Calculated properties

| crystal | symmetry | system | method | result |
|---|---|---|---|---|
| Pb3SnSeTe3 | P4/mmm | +1% biaxial strain in the (001) plane | DFT-r2SCAN | lowest zone-center optical phonon frequency (negative if imaginary) -59.79 cm⁻¹ |
| NiAl4Pb | P4/mmm | - | DFT-PBEsol | lowest zone-center optical phonon frequency (negative if imaginary) 77.66 cm⁻¹ |
| Hf4N | Cmmm | on the lattice of Ti4N | DFT-PBEsol | lowest zone-center optical phonon frequency (negative if imaginary) -45.33 cm⁻¹ |
| double perovskite MgLa2GeO6 | - | - | DFT-r2SCAN | lowest zone-center optical phonon frequency (negative if imaginary) 42.48 cm⁻¹; mean clamped-ion dielectric constant 4.383; direction-averaged n(0) 2.094 |
| Ta5Cr | C2/m | - | DFT-PBEsol | lowest zone-center optical phonon frequency (negative if imaginary) 102.3 cm⁻¹ |
| Ti3C2N | P-3m1 | +1.6% uniaxial strain along [1-100] | SevenNet-l3i5 (machine-learned potential) | lowest zone-center optical phonon frequency (negative if imaginary) 171.7 cm⁻¹ |
| Hf3TiCN3 | Pmm2 | - | DFT-PBEsol | lowest zone-center optical phonon frequency (negative if imaginary) 117.8 cm⁻¹; electron-phonon interaction constant lambda 0.554; electronic mean free path ℓ at 300 K 6.118 nm |
| CaAl2Te2Se2 | Pnc2 | - | DFT-PBEsol | lowest zone-center optical phonon frequency (negative if imaginary) 48.32 cm⁻¹; mean clamped-ion dielectric constant 7.474; direction-averaged n(0) 2.734 |